Calculated properties

crystal  case  theory  bond angle C-H-V [degrees]
4H-SiC  H interstitial defect neighboring vanadium substituting for Si, 4H polytype, charge 0, Cs symmetry, atom: the defect's H, with 1 C and 1 V as neighbours  r2SCAN meta-GGA  127